DFT results

| Compound | System | Functional | Remark | Result |
|---|---|---|---|---|
| amorphous InGaZnO4 | O atom (neighbours Ga at 1.85 Å (which has 3 O), Zn at 2.02 Å (4 O), In at 2.20 Å (5 O), Zn at 2.29 Å (4 O); 2.61 Å from the defect) at an O vacancy (charge +1; the missing O was bonded to 1 In, 1 Ga and 1 Zn; nearest metals Ga at 1.9 Å, Zn at 2.3 Å, In at 2.5 Å, Zn at 3.2 Å and In at 3.4 Å) | LAK on r2SCAN geometries | a learned potential made the glass; it may ionize in a larger cell; this form is never the stable one in HSE06 | site-projected s spin magnetisation (PAW sphere) 0.008 electrons; p component of the local spin magnetization in the PAW sphere 0.050 electrons |
| amorphous InGaZnO_x (In/Ga/Zn molar ratio 1/3/6) | O atom (neighbours Ga at 1.87 Å (which has 4 O), Zn at 1.98 Å (4 O), Ga at 2.21 Å (4 O), Zn at 2.21 Å (4 O), Zn at 2.49 Å (5 O); 2.88 Å from the defect) at an O vacancy (charge +1; the missing O was bonded to 1 Ga and 2 Zn; nearest metals Zn at 1.8 Å, Ga at 1.8 Å, Ga at 2.8 Å, Zn at 2.9 Å and Zn at 3.4 Å) | HSE06 on r2SCAN geometries | a learned potential made the glass; it may ionize in a larger cell; this form is never the stable one in HSE06 | site-projected s spin magnetisation (PAW sphere) 0.008 electrons; p component of the local spin magnetization in the PAW sphere 0.030 electrons |
| amorphous Ga2O3 (a-Ga2O3) | Ga atom (neighbours O at 1.81, 1.90, 1.92 and 2.03 Å; nearest metal Ga at 2.84 Å; 2.18 Å from the defect) at an O vacancy holding one H (charge 0; as H on metal; the missing O was bonded to 2 Ga; nearest metals Ga at 1.2 Å, Ga at 2.2 Å, Ga at 3.2 Å, Ga at 3.5 Å and Ga at 3.5 Å) | HSE06 on r2SCAN geometries | a learned potential made the glass; this form is never the stable one in HSE06 | site-projected s spin magnetisation (PAW sphere) 0.010 electrons; p component of the local spin magnetization in the PAW sphere 0.016 electrons; d-projected spin population within the atomic PAW sphere 0.008 electrons |
| amorphous InGaZnO_x (In/Ga/Zn molar ratio 1/3/2) | Ga atom (neighbours O at 1.84, 1.85, 1.86 and 1.92 Å; nearest metal Zn at 2.82 Å; 4.86 Å from the defect) at an O vacancy holding one H (charge 0; as H on metal; the missing O was bonded to 1 Ga and 3 Zn; nearest metals Zn at 1.4 Å, Ga at 1.8 Å, Ga at 3.2 Å, Zn at 3.4 Å and Ga at 3.6 Å) | r2SCAN | a learned potential made the glass; this form is never the stable one in HSE06 | site-projected s spin magnetisation (PAW sphere) 0.004 electrons; p component of the local spin magnetization in the PAW sphere 0.004 electrons; d-projected spin population within the atomic PAW sphere 0.001 electrons |
| amorphous InGaZnO_x (In/Ga/Zn molar ratio 1/1/2) | In atom (neighbours O at 2.11, 2.11, 2.19, 2.23 and 2.32 Å; nearest metal Zn at 2.95 Å; 2.37 Å from the defect) at an O vacancy (charge +1; the missing O was bonded to 3 In and 1 Zn; nearest metals In at 2.0 Å, Zn at 2.0 Å, In at 2.4 Å, In at 2.8 Å and Zn at 3.7 Å) | HSE06 on r2SCAN geometries | a learned potential made the glass; this form is never the stable one in HSE06 | site-projected s spin magnetisation (PAW sphere) 0.012 electrons; p component of the local spin magnetization in the PAW sphere 0.010 electrons; d-projected spin population within the atomic PAW sphere 0.003 electrons |